DFT results

Task: estimate the RPBE result for Co at the Σ5 (310)[001] symmetric tilt grain boundary in fcc Rh (1.09 solute atoms per nm²) (remark: the same calculation in r2SCAN missed its lab check).
Answer: most negative segregation energy among the sites, from the most stable site in bulk Rh (negative = attractive) -0.13 eV